First-principles data

MgTiPd4 in Cmmm / DFT (PBEsol) / density of states within about 0.2 eV of the Fermi level: 0.585 states/eV per atom
NaLi2CrO4 in I-42m, pressurized to 10 GPa / SCAN / density of states within about 0.2 eV of the Fermi level: 0.364 states/eV per atom / spin polarisation near the Fermi level: 100 % / largest spin moment on one atom: 1.010 μB
ZrPdSi in P63mc / HSE06 hybrid DFT / density of states within about 0.2 eV of the Fermi level: 0.197 states/eV per atom
AlB2N2Sb in Imm2, on the lattice of AlB2N2As / mTASK / density of states within about 0.2 eV of the Fermi level: 0.153 states/eV per atom
BaNiCu2 in R-3m / DFT-LDA / density of states within about 0.2 eV of the Fermi level: 0.575 states/eV per atom / mean Fermi velocity: 4.457 10⁵ m/s
hexagonal close-packed Ni, under uniaxial strain of -1.5% in the [0001] direction / DFT (PBEsol) / density of states within about 0.2 eV of the Fermi level: 2.024 states/eV per atom / mean Fermi velocity: 2.073 10⁵ m/s / spin polarisation near the Fermi level: -83.30 % / largest spin moment on one atom: 0.632 μB / energy relative to the unstrained cell: 2.356 meV/atom / uniaxial stress, positive in tension: -4.627 GPa; vs experiment: unstrained Ni (fcc, Fm-3m): ordered moment = 0.6 μB (for Ni, 0 K, neutron diffraction)
MnFe3Ga4 in P4/mmm / rMS-RPBEl / density of states within about 0.2 eV of the Fermi level: 0.686 states/eV per atom / spin polarisation near the Fermi level: -56.49 % / largest spin moment on one atom: 2.525 μB
PdSe2 in P6_3/mmc / r2SCAN+rVV10 / density of states within about 0.2 eV of the Fermi level: 0.530 states/eV per atom / energy relative to the octahedral (1T) structure: 284.7 meV/atom
SrCuMnGe2 in I-4m2, under uniaxial strain of +2% in the [001] direction / DFT-LDA / density of states within about 0.2 eV of the Fermi level: 0.606 states/eV per atom / spin polarisation near the Fermi level: -3.83 % / largest spin moment on one atom: 2.673 μB / magnetocrystalline anisotropy (positive for an easy axis): -0.024 meV/atom / magnetocrystalline anisotropy per volume (positive for an easy axis): -0.220 MJ/m³ / orbital moment of the most magnetic element: 0.019 μB
TaNbSe in P4mm, same cell size and shape as TaNbS / r2SCAN+D3(BJ) / density of states within about 0.2 eV of the Fermi level: 0.441 states/eV per atom
CrCo2Ir2ZnGa2 in P4mm / HISS / density of states within about 0.2 eV of the Fermi level: 0.207 states/eV per atom / spin polarisation near the Fermi level: -7.74 % / largest spin moment on one atom: 3.729 μB
Ag3In2 in C2/m / r2SCAN+SOC / density of states within about 0.2 eV of the Fermi level: 0.262 states/eV per atom
W2VS4Te2 in P3m1 / rev-vdW-DF2 / density of states within about 0.2 eV of the Fermi level: 0.277 states/eV per atom / spin polarisation near the Fermi level: -27.92 % / largest spin moment on one atom: 0.636 μB
ordered Hf0.25Zr0.75Sb0.5P0.5 in P3m1, under biaxial strain of -1.5% in the (10-10) plane / r2SCAN meta-GGA / density of states within about 0.2 eV of the Fermi level: 0.237 states/eV per atom / energy relative to the unstrained cell: 6.489 meV/atom / mean in-plane stress, positive in tension: -3.354 GPa
LaGeTeO6 in P312 / WC (remark: doubtful: the average over energy may be far from the value at the Fermi level itself, and can even change the other way) / density of states within about 0.2 eV of the Fermi level: 0.501 states/eV per atom
Hf5Mn4Ru in P4/mmm / DFT (PBEsol) (remark: doubtful) / density of states within about 0.2 eV of the Fermi level: 1.161 states/eV per atom / spin polarisation near the Fermi level: -15.18 %
Hf6NiBi2 in P-62m / HSEsol / density of states within about 0.2 eV of the Fermi level: 0.433 states/eV per atom
NiAgCuAl in Pmmm / WC / density of states within about 0.2 eV of the Fermi level: 0.435 states/eV per atom / mean Fermi velocity: 5.819 10⁵ m/s
VB4 in Immm / r2SCAN meta-GGA / density of states within about 0.2 eV of the Fermi level: 0.298 states/eV per atom
MoCd6 in Fm-3m / vdW-DF-cx (remark: doubtful) / density of states within about 0.2 eV of the Fermi level: 0.694 states/eV per atom / spin polarisation near the Fermi level: -16.98 % / largest spin moment on one atom: 0.141 μB
TaGe in F-43m / r2SCAN meta-GGA / density of states within about 0.2 eV of the Fermi level: 0.693 states/eV per atom / mean Fermi velocity: 4.334 10⁵ m/s / energy relative to the P213 structure: 1286 meV/atom
GdMn2Si2 in I4/mmm, +0.8% biaxial strain in the (001) plane / DFT (PBEsol) / density of states within about 0.2 eV of the Fermi level: 0.546 states/eV per atom / spin polarisation near the Fermi level: -11.52 % / largest spin moment on one atom: 6.767 μB / energy relative to the unstrained cell: 1.438 meV/atom / mean in-plane stress, positive in tension: 1.863 GPa
V5MnOs4 in P4/mmm / WC / density of states within about 0.2 eV of the Fermi level: 1.174 states/eV per atom
FeCo2Pb in Fm-3m, same cell size and shape as FeCo2Ga / SCAN / density of states within about 0.2 eV of the Fermi level: 0.614 states/eV per atom / mean Fermi velocity: 3.324 10⁵ m/s / spin polarisation near the Fermi level: -56.48 % / largest spin moment on one atom: 3.028 μB
Sr2IrPtSi2 in P-4m2, applied [100]–[001] shear of +5.4% / DFT (PBEsol) / density of states within about 0.2 eV of the Fermi level: 0.325 states/eV per atom / energy relative to the unstrained cell: 6.495 meV/atom / shear stress: 1.729 GPa
K2VCl5Br in I4mm, on the lattice of Tl2VCl5Br / r2SCAN meta-GGA / density of states within about 0.2 eV of the Fermi level: 0.514 states/eV per atom / spin polarisation near the Fermi level: 100 % / largest spin moment on one atom: 1.106 μB
Ta9Ir in C2/m / N12 / density of states within about 0.2 eV of the Fermi level: 0.912 states/eV per atom
RuCu3Al5 in I-4m2, under uniaxial strain of +2.4% in the [100] direction / r2SCAN meta-GGA / density of states within about 0.2 eV of the Fermi level: 0.461 states/eV per atom / energy relative to the unstrained cell: 3.777 meV/atom / uniaxial stress, positive in tension: 3.470 GPa
Fe2IrAl3 in P4/mmm / LAK / density of states within about 0.2 eV of the Fermi level: 0.566 states/eV per atom / spin polarisation near the Fermi level: -45.68 % / largest spin moment on one atom: 2.249 μB
RuAl2B2 in P4/mbm / r2SCAN meta-GGA / density of states within about 0.2 eV of the Fermi level: 0.214 states/eV per atom / shear modulus (Hill average): 124.4 GPa / Young's modulus (Hill average): 314.1 GPa / elastic constant C11: 514.4 GPa / elastic constant C12: 105.4 GPa / elastic constant C13: 92.12 GPa
Co2Pd3Ni3 in Pmmm / r2SCAN meta-GGA / density of states within about 0.2 eV of the Fermi level: 1.141 states/eV per atom / spin polarisation near the Fermi level: -76.70 % / shear modulus (Hill average): 74.11 GPa / Young's modulus (Hill average): 197.0 GPa / largest spin moment on one atom: 2.188 μB / Poisson's ratio (Hill average): 0.329
MnVB6 in Cm / TPSS / density of states within about 0.2 eV of the Fermi level: 0.296 states/eV per atom / spin polarisation near the Fermi level: 12.88 % / largest spin moment on one atom: 0.978 μB